Crystal & Symmetry & Case & Theory & Theoretical band gap [eV] \\
\hline
monoclinic HgZn₂CdSSe₃ & Cm & +1.5% biaxial strain in the (001) plane, other dimensions held & hybrid DFT (HSE06) & 1.25 \\